Calculated properties

| compound | space group | functional | remark | result |
|---|---|---|---|---|
| C8H4Br6 | C2/c | DFT-HSE06 | - | calculated least direct gap 4.12 eV; calculated band gap with spin-orbit coupling 4.00 eV |
| KCuThSe3 | Cmcm | DFT-HSE06 | - | calculated least direct gap 2.56 eV; calculated band gap with spin-orbit coupling 2.44 eV; calculated least direct gap with spin-orbit coupling 2.53 eV |
| C15H15FN2O2 | P-1 | r²SCAN+rVV10 | - | calculated least direct gap 3.47 eV |
| NaNd2IrO6 | P21/c | DFT-HSE06 | 4f levels left out | calculated least direct gap 1.59 eV |
| Wadsley–Roth Nb9O21(PO4) | I-4 | DFT-HSE06 | - | calculated least direct gap 3.88 eV; calculated band gap with spin-orbit coupling 3.69 eV |
| Y2O2Se | I4/mmm | DFT-r2SCAN | - | calculated least direct gap 3.09 eV |
| CaBiMnO5 | P21/c | DFT-HSE06 | - | calculated least direct gap 2.74 eV; calculated band gap with spin-orbit coupling 2.65 eV |
| Cs3NaNp3S8 | R-3m | DFT-HSE06 | - | calculated least direct gap 2.23 eV |